First-principles data

Formula & Space group & Case & Theory & Remark & Result & observed \\
\hline
BaCuO2 & P4/mmm & - & HISS & - & mean density of states in a window of roughly ±0.4 eV centred on E_F 0.141 states/eV per atom & - \\
BeSiSb2 & I-42d & (110) surface, 12.3 Å film & HSE & doubtful: it includes the strain energy of another functional's geometry & surface energy σ 0.8 J m⁻² & - \\
Ca2Pb4Te3Se3 & Pmmm & - & GGA-PBEsol & - & optical transition energy (median) 2.763 eV & - \\
Sc4AsS3 & I4/mmm & - & HSE & - & mean density of states in a window of roughly ±0.4 eV centred on E_F 0.394 states/eV per atom & - \\
AlGa₃In₂P₄Sb₂ & Cm & - & r²SCAN+D4 & doubtful: it includes the strain energy of another functional's geometry & heat of formation -0.3 eV/atom & - \\
BaBiO₆Rh & P312 & - & r²SCAN+D3(BJ) & - & highest spin magnetic moment among all atomic sites 0.980 μ_B & - \\
CuAl2-type FeGe₂ & - & - & r²SCAN & - & lattice constant a 5.923 Å; c lattice constant 4.910 Å & a = 5.911, c = 4.951 Å (CuAl2 type) \\
Ca2Cu3Ga & P63/mmc & (10-10) surface, 9.2 Å film & GGA-PBEsol & - & mean density of states in a window of roughly ±0.2 eV centred on E_F 0.502 states/eV per atom & - \\
Na4AgI5 & R-3m & - & GGA-PBEsol & - & volume per atom 31 Å3/atom & - \\
Cd₂KP₂Rb & P3̄m1 & - & HSE & - & lattice constant a 4.413 Å; c lattice constant 10.43 Å; mass density 3.884 g/cm³; mean NN distance 2.912 Å; average distance from P to its 3 nearest neighbors 2.548 Å & - \\
BiPd₄Pt₄ & I4/mmm & (110) facet, film 12.0 angstroms in thickness & HSE & - & calculated band-gap energy 0.0 eV & - \\
TaGe & P213 & (001) surface, 12.7 Å film & HSE & - & mean density of states in a window of roughly ±0.2 eV centred on E_F 0.298 states/eV per atom & - \\
Ba₂InZn & Fm3̄m & - & HSE & - & mean density of states in a window of roughly ±0.2 eV centred on E_F 0.730 states/eV per atom; average Fermi velocity 5.060 10⁵ m/s & - \\
MnS₂ & P3̄m1 & 2D sheet, 1L nanosheet & SCAN+rVV10 & - & magnetic moment 1.0 Bohr magnetons per atom & - \\
Cu₃GaPd₄ & I4/mmm & - & HSE & - & mean density of states in a window of roughly ±0.4 eV centred on E_F 0.194 states/eV per atom & - \\
In₄LaPd₂Y & Amm2 & (010) facet, film 11.4 angstroms in thickness & v2-sregTM & - & electron work function 3.9 eV & - \\
A15 Cr₃Si & - & As_Cr, on 1 of 24 sublattice sites & BEEF-vdW & - & mean density of states in a window of roughly ±0.4 eV centred on E_F 0.746 states/eV per atom & - \\
HfNb₂Se₆ & C2/m & - & r²SCAN+SOC & doubtful: it includes the strain energy of another functional's geometry & heat of formation -1.1 eV/atom & - \\
CoSiZr & Pnma & (010) facet, film 7.6 angstroms in thickness & r²SCAN+rVV10 & - & surface energy σ 2.8 J m⁻² & - \\
Al₂As₃B₃Sb₂ & C2 & Sn_Al (site 2 of 2), on 1 of 10 sublattice sites & SCAN+rVV10 & - & mean density of states in a window of roughly ±0.4 eV centred on E_F 0.191 states/eV per atom & - \\
CrMo₂N₄V & P6̄m2 & W_Mo, on 1 of 8 sublattice sites & WC & - & mean density of states in a window of roughly ±0.4 eV centred on E_F 0.480 states/eV per atom & - \\
Co₃Fe₃Mn & Fmm2 & - & GGA-PBEsol & - & volume per atom 11 Å3/atom & - \\
Hf₂NiPtSi₂ & R3m & (112̄0) facet, film 8.3 angstroms in thickness & HSE & - & ionization energy 4.1 eV & - \\
Co2FeSi & Fm-3m & Pt substituting for Fe, 12.5% Pt & GGA-PBEsol & - & mean density of states in a window of roughly ±0.4 eV centred on E_F 0.880 states/eV per atom; spin polarization around the Fermi energy -55.02 %; total spin magnetic moment of the cell 37.72 μ_B; highest spin magnetic moment among all atomic sites 2.833 μ_B & - \\
As₄CaIn₂Sr₂ & C2/m & (010) facet, film 8.5 angstroms in thickness & r²SCAN & - & surface energy σ 0.8 J m⁻² & - \\
PbSO3 & P21/m & (010) surface, 5.3 Å film & HSE06@PBE & - & E_vac − E_CBM 2.5 eV & - \\
HgS₆Zn₅ & P1 & - & rVV10 & doubtful: the cell and its end members may not have kept one structure & mixing energy relative to HgS and ZnS in the P3221 structure 26.22 meV per atom & - \\
ordered Ba₀.₈Sr₀.₂Au & P4/mmm & (110) facet, film 8.3 angstroms in thickness & r²SCAN & - & mean NN distance 3.319 Å; distance between the top and bottom atomic planes of the slab 5.699 Å; shortest interatomic distance 3.141 Å & - \\
Cu₂O₄ScY & P3̄m1 & (112̄0) facet, film 5.0 angstroms in thickness & HSE & - & calculated band-gap energy 3.2 eV & - \\
Al₂InPSb₂ & P3m1 & (112̄0) facet, film 4.3 angstroms in thickness & GGA-PBEsol & - & surface energy σ 0.4 J m⁻² & - \\
S₂SeTaTe₅Ti₃ & Pm & - & HSE06+D3(BJ) & doubtful: it includes the strain energy of another functional's geometry & heat of formation -0.9 eV/atom & - \\
Ga₂In₆O₈Pt & Fm3̄m & Zn_Ga, on 1 of 4 sublattice sites & HSE & - & calculated widest band gap in the vicinity of the Fermi level 1.345 eV; calculated occupied-unoccupied gap 0.000 eV; total spin magnetic moment of the cell 1 μ_B; highest spin magnetic moment among all atomic sites 0.042 μ_B & - \\